3C-silicon carbide, Fe substitutional on Si ($\mathrm{Fe_{Si}}$), 3C polytype, charge 0, spin 2, about C3v symmetry, nucleus: C with 3 Si at 1.88 to 1.90 Å and 1 Fe at 1.99 Å, 1.99 Å from the atom with the most spin by DD-PBE0 on HSE06 geometries (remark: may be spin-contaminated) → isotropic ¹³C hyperfine coupling a -7.87 MHz, axial ¹³C hyperfine coupling b (A∥ = a + 2b) -3.71 MHz, net spin on the atom (in its Voronoi cell) -0.132 electrons